Within LDA, t-ZrO2:Sr (P42/nmc) with 3.12% Sr on the cation sublattice and 1.56% charge-compensating V_O on the O sublattice (polar-phase (111) in-plane lattice, ε∥ = -3%, this phase in its lowest-energy epitaxial orientation, single quasirandom Zr31SrO63 supercell) (remark: not checked against measurements; the tetragonal cell is distorted, and is tetragonal only on average) is found to have a calculated band-gap energy (counting any defect levels) of 4.00 eV.
the reaction H2* + Cl* → HCl* + H* on Al-terminated θ-CuAl2(001) precovered with 9.6 Cl per nm² (slab cell with a surface area of 1.46 nm²) was studied in harmonic transition-state theory on r2SCAN+rVV10//rev-vdW-DF2 (remark: the same calculation in rev-vdW-DF2 missed its lab check on clean surfaces' barriers; the surface itself rearranges; the layer has a lower arrangement that the search missed; the barrier may be too high, as the path starts above the reactants' lowest state; may include a further rebuilding of the surface), where its log10 kb (s⁻¹ per site, unit coverages) at 300 °C equals 4.9.
An Al-for-Si substitution in CoSi2 in Fm-3m, no. 225 was studied in RPBE on r2SCAN geometries (remark: not checked against measurements), where its solution energy of Al relative to bulk Al and bulk Si equals 0.13 eV.
CHC adsorbate on Al3Ta(110), Al-terminated was studied in r2SCAN+rVV10//rev-vdW-DF2 (remark: the same calculation in rev-vdW-DF2 missed its lab check), where its reaction energy of formation from gaseous CH4 and gaseous H2 equals 3.60 eV.
An N atom (bonded to 2 C and Si, and to Al of the surface) of intact adsorbed SiH(NMe2)3 on am-Al2O3 with a surface F concentration of 7.2 at./nm² (surface coverage 0.90 nm⁻²) was studied in PBEsol ΔSCF on r2SCAN+rVV10 geometries (remark: its lab check passed, but had no case like this; one small patch, and a learned potential made the glass; the surface is metastable, as it has a lower form), where its N 1s core ionization energy (relative to the vacuum level of the surface with no adsorbate, calibrated using one experimental peak) equals 406.05 eV.
Within RPBE on rescaled r2SCAN geometries, an interstitial F atom in AlSc in Pm-3m, no. 221 (lowest-energy site, F coordinated by 2 Al and 4 Sc, relative to gas-phase F2) (remark: not checked against measurements) is found to have an energy of solution ΔE_sol (ZPE not included) of -2.52 eV and an E_sol incl. r2SCAN ZPE of -2.52 eV.
Within harmonic transition-state theory on RPBE//rev-vdW-DF2, the surface reaction CH2NCH_ads → CHNCH_ads + H_ads on CoAl(110), Al/Co termination is found to have a log10 of the forward rate constant in s⁻¹ at 200 °C of 7.0, a log10 of the forward rate constant in s⁻¹ at 300 °C of 8.2, a log10 of the forward rate constant in s⁻¹ at 400 °C of 9.2 and a log10 kb (s⁻¹ per site, unit coverages) at 300 °C of 9.0.
Mo(111): SiH2SiH2* → 2 SiH2* was studied in optB88-vdW//rev-vdW-DF2 (remark: not checked against measurements), where its ΔEr (each adsorbed species calculated separately) equals -1.13 eV.
F_O in W(110)/m-HfO2(010)/W(110) (O excess of 5.6 nm⁻²) (N = 9.4×10¹³ cm⁻², m-HfO2 site coordinated to 3 Hf, 9.9 Å from the electrode's outermost plane at interface 1) was studied in HSE (remark: one site in one model; not checked against measurements), where its E^f at EF of the metal electrode, vs. F2 and O2 molecules equals 0.41 eV.
Within ωB97M-V//ωB97X-D3(BJ), gaseous AsH2(SiH3) (name: (silyl)arsine) (remark: the ion is at best metastable) is found to have a contribution of arsenic 4p atomic orbitals to the molecular orbital holding the excess electron in the relaxed anion of 37 %, a contribution of silicon 3p atomic orbitals to the molecular orbital holding the excess electron in the relaxed anion of 36 %, a contribution of silicon 3s atomic orbitals to the molecular orbital holding the excess electron in the relaxed anion of 13 %, a contribution of hydrogen 1s atomic orbitals to the molecular orbital holding the excess electron in the relaxed anion of 8 %, a share of the attached electron's orbital in the relaxed anion not accounted for by the isolated atoms' occupied shells of 5 % and a r_rms of the extra electron's orbital in the relaxed anion of 2.6 Å.
Within ωB97M-V//ωB97X-D3(BJ), the gas-phase dissociation V(NMe2)4 → V(NMe2)3 + NMe2 (remark: not checked against measurements) is found to have a bond dissociation energy at 0 K of 2.89 eV.
CH3CC* → CH3C* + C* on Si-terminated Mo3Si(110) was studied in optB88-vdW//rev-vdW-DF2 (remark: the same calculation in rev-vdW-DF2 missed its lab check), where its forward activation barrier from the adsorbed reactant equals 1.58 eV.
Within rev-vdW-DF2//r2SCAN+rVV10, TiCl4 adsorbed on bare α-MoO3(010) (coverage 0.77 per nm², intact) (remark: not checked against measurements) is found to have an adsorption energy E_ads (negative = exothermic) of -0.28 eV.
Within harmonic transition-state theory on r2SCAN+rVV10//rev-vdW-DF2, the reaction Ru(EtCp)(dmpd)* + O* → Ru(cyclo[C(CH2CH3)CCHCHCH])(dmpd)* + OH* on Ru(10-15) (dmpd: 2,4-dimethylpentadienyl) (remark: the same calculation in rev-vdW-DF2 missed its lab check on barriers; the barrier may be far too high, as the path may not begin at the reactant's lowest pose) is found to have a log10 of the site-normalized forward rate constant in s⁻¹ at unit coverages, 200 °C of -1.7, a log10 of the site-normalized forward rate constant in s⁻¹ at unit coverages, 300 °C of 0.8, a log10 of the site-normalized forward rate constant in s⁻¹ at unit coverages, 400 °C of 2.6 and a log10 kb (s⁻¹ per site, unit coverages) at 300 °C of -10.8.
An In atom (with a share of the trapped electrons; neighbours O at 2.10, 2.23, 2.25, 2.36 and 2.44 Å; nearest metal In at 2.79 Å; 5.1 Å from the defect) at interstitial H (charge -1; as a hydroxyl; nearest metals Zn at 2.4 Å, Ga at 2.5 Å, Ga at 2.5 Å, In at 2.7 Å and Zn at 3.2 Å) in am-InGaZnO4 was studied in HSE06 on r2SCAN geometries (remark: such values missed their lab check, which had only other elements; a learned potential made the glass; metals trap two of the electrons, and in HSE06 such forms are almost never as stable as charge +1; includes a lasting rearrangement of the glass), where its quadrupole coupling constant C_Q of ¹¹⁵In equals -305 MHz and its electric field gradient asymmetry parameter equals 0.78.
the gas-phase dissociative ionization e⁻ + Rh(NO) → Rh⁺ + NO + 2 e⁻ was studied in r2SCAN-D4//ωB97X-D3(BJ) (remark: not checked against measurements; an atom's spin-orbit lowering may be too small), where its thermochemical threshold Eth(0 K) equals 10.66 eV.
Within transition-state theory on optB88-vdW//r2SCAN+rVV10, the reaction Mo(NtBu)2(NMe2)2 → Mo(NtBu)2(NMe2)* + NMe2* (Mo(NtBu)2(NMe2)2 = bis(tert-butylimido)bis(dimethylamido)molybdenum) at a full inhibitor layer of acetylacetone (enol) (bound by Hacac → C5H7O2* + ½ H2; 2.7 per nm²) on W(110) (clean surface) (1.48 nm² periodic slab, gas held at 10 Pa) (remark: not checked against measurements; from a constrained structure, not a true saddle; the final products' energy is unknown; with estimated vibrations) is found to have a log10 of the net rate per site in s⁻¹ at 150 °C, for this reaction in the absence of competing ones of -42.5, a log10 of the net rate per site in s⁻¹ at 250 °C, for this reaction in the absence of competing ones of -35.7 and a log10 of the net rate per site in s⁻¹ at 350 °C, for this reaction in the absence of competing ones of -31.0.
gaseous NiH(dmap)⁻ (doublet, anion of: (1-dimethylamino-2-propoxo)hydridonickel) was studied in ωB97X-D3(BJ), where its Ni–H interatomic distance (central atom to ligand) equals 1.588 Å, its Ni–O distance equals 1.963 Å, its Ni–N distance equals 2.184 Å, its bond angle ∠(H–Ni–N) equals 110 degrees, its bond angle ∠(H–Ni–O) equals 167 degrees and its bond angle ∠(N–Ni–O) equals 84 degrees.
butanal adsorbed on Si0.5Ge0.5(100)-(2×1), with one H on each dimer atom (molecular adsorbate, areal density 0.82 nm⁻²) was studied in r2SCAN+rVV10 (remark: one random arrangement of the alloy; at best metastable, as a reacted form is lower in r2SCAN+rVV10), where its shortest adsorbate-surface O(ads)···Ge(surf) contact (non-bonded) equals 3.20 Å.
Within HSE06 ΔSCF on r2SCAN+rVV10 geometries, a C atom (in C6H15HfN2; bonded to 2 H, N and C) of the adsorbed product of the step O-Hf(NEtMe)3* → O-Hf(NEtMe)(NMeCHMe)* + HNEtMe (earlier: Hf(NEtMe)4 binds at O-H and loses NEtMe as HNEtMe) on α-cristobalite SiO2(101) with 4.9 Q³ silanols/nm² (surface coverage 0.61 nm⁻²) (remark: its lab check passed, but had no case like this; the product may have lower forms) is found to have a C 1s core ionization energy (relative to the vacuum level of the surface with no adsorbate, calibrated using one experimental peak) of 290.83 eV.
Within PBE0-D3(BJ)//ωB97X-D3(BJ), the gas-phase dissociative electron attachment e⁻ + Rh(hfac)(cod) → Rh(cod)⁻ + hfac (cod: 1,5-cyclooctadiene, hfac: hexafluoroacetylacetonato) (remark: not checked against measurements; a ground state's spin is unsure) is found to have a thermochemical threshold Eth(0 K) of 4.67 eV.
The band of the Si-Si stretch of SiH2 bonded to C and Si (mixed with the motion of the slab's own bonds; one mode per cell) at the reacting site after the step SiH3CH3(g) → SiH2CH3* + H* (at an adatom and the nearest rest atom (bare Si and bare Si)) on clean Si(111)-2×2 with adatoms (1.5 nm² per periodic cell) was studied in r2SCAN+rVV10 (remark: the product may have lower forms), where its ν̃_harm equals 449 cm^-1 and its harmonic wavenumber after deuteration (H → D) equals 439 cm^-1.
An I-for-As substitution in zinc-blende AlAs in F-43m, no. 216 was studied in HSE (remark: a further charge may be stable), where its maximum stable charge state, q_max equals 2 e and its lower end of the stable charge-state range equals 0.00 e.
a substrate-free Hf0.5Zr0.5O2 film with a thickness of 8 cation layers, cut parallel to the (001) plane of the polar Pca21 crystal (polar c axis, alternating Hf and Zr planes, 2 O per 26 Å² cell on each surface replaced by 2 F apiece, surfaces labeled by the as-cut polarization) was studied in HSE06 on r2SCAN+rVV10 geometries (remark: not checked against measurements; the film left that phase as it relaxed, and what it became depends on the search; rough, as the bare film leaves this phase), where its reaction energy relative to the bare film per O replaced by 2 F, consuming HF and releasing H2O (negative if favorable) equals -2.512 eV.
gaseous Ir(C2H4)2(CH3) was studied in ωB97X-D3(BJ), where its dipole moment μ equals 0.64 D.
Within LAK on r2SCAN geometries, an O atom (bonded to 4 In; 2.71 Å from the defect) at an O vacancy (charge +2; the missing O was bonded to 4 In; nearest metals In at 1.9 Å, In at 2.3 Å, In at 2.6 Å, In at 2.8 Å and In at 3.0 Å) in amorphous In2O3 (remark: such values missed their lab check; a learned potential made the glass) is found to have a ¹⁷O quadrupole coupling C_Q (eQV_zz/h) of 3.00 MHz.
An O atom (bonded to 1 Ga and 2 Zn; 3.01 Å from the defect) at an O vacancy (charge +2; the missing O was bonded to 4 Zn; nearest metals Zn at 2.4 Å, Zn at 2.5 Å, Zn at 2.5 Å, Zn at 2.7 Å and Zn at 3.6 Å) in a-Ga-Zn-O (cation ratio Ga:Zn = 1:5) was studied in r²SCAN (remark: such values missed their lab check; a learned potential made the glass), where its ¹⁷O quadrupole coupling C_Q (eQV_zz/h) equals -3.65 MHz and its electric field gradient asymmetry parameter equals 0.69.
the gas-phase abstraction Ru(C6H6)(chd) + NH2 → Ru(cyclo[CH2CHCHCHCHCH])(C6H6) + NH3 (chd: 1,3-cyclohexadiene) was studied in transition-state theory with Eckart tunneling on ωB97M-V//ωB97X-D3(BJ) (remark: not checked against measurements), where its common logarithm of the high-pressure limiting rate coefficient in cm³ molecule⁻¹ s⁻¹ at 100 °C equals -15.3, its common logarithm of the high-pressure limiting rate coefficient in cm³ molecule⁻¹ s⁻¹ at 200 °C equals -15.0, its common logarithm of the high-pressure limiting rate coefficient in cm³ molecule⁻¹ s⁻¹ at 300 °C equals -14.8 and its common logarithm of the high-pressure limiting rate coefficient in cm³ molecule⁻¹ s⁻¹ at 400 °C equals -14.5.
Within ωB97M-V//PBE0-D3(BJ), the gas-phase reaction OsCp2 + H2O → OsCp(OH) + CpH (remark: not checked against measurements) is found to have a reaction enthalpy at 298 K of 267.1 kJ mol⁻¹, a ΔG (298 K, 1 bar) of 247 kJ mol⁻¹, a ΔG (500 K, 1 bar) of 234 kJ mol⁻¹ and a ΔG (700 K, 1 bar) of 222 kJ mol⁻¹.
the gas-phase dissociative electron attachment e⁻ + Mo(NtBu)2Br2 → Mo(NtBu)2Br + Br⁻ was studied in B2GP-PLYP-D3(BJ)//ωB97X-D3(BJ) (remark: not checked against measurements; spin-contaminated), where its thermochemical threshold Eth(0 K) equals 0.83 eV.
Within HSE, tetragonal C2La in I4/mmm, no. 139 (relaxed using the r2SCAN functional) is found to have a ballistic-limit conductance per cross-sectional area, current crossing the (001) plane of 0.697 ×10¹⁵ S/m², a ballistic-limit conductance per cross-sectional area, current crossing the (100) plane of 0.558 ×10¹⁵ S/m², a ballistic-limit conductance per cross-sectional area, current crossing the (110) plane of 0.524 ×10¹⁵ S/m², a ballistic-limit conductance per cross-sectional area, current crossing the (101) plane of 0.597 ×10¹⁵ S/m² and a ballistic-limit conductance per cross-sectional area, current crossing the (111) plane of 0.553 ×10¹⁵ S/m².
the aqueous cleavage of the In-O bond of [In(OH)3-OSi(OH)3]⁻ (a cluster model of a silicate of In) by acid hydrolysis with H3O⁺ (hydrolysis in 1 M etchant with 3 extra explicit solvent waters) was studied in ωB97M-V/SMD//B3LYP-D4 (remark: this method missed its lab check; the change with temperature is unreliable; the metal has fewer neighbors than in many solids, so may react far more easily than its film; the metal may hold too few waters; ωB97M-V's barriers on metals are below measured ones; forms with a further bridge, which can be much lower, were left out), where its activation free energy at 80 °C (largest rise from the reactants or any earlier minimum) equals 40.0 kJ mol⁻¹, its decadic logarithm of the Eyring–Polanyi rate per bond in s⁻¹ at 80 °C with etchant at 1 mol dm⁻³ equals 6.9, its activation free energy at 160 °C (largest rise from the reactants or any earlier minimum) equals 41.8 kJ mol⁻¹ and its decadic logarithm of the Eyring–Polanyi rate per bond in s⁻¹ at 160 °C with etchant at 1 mol dm⁻³ equals 7.9.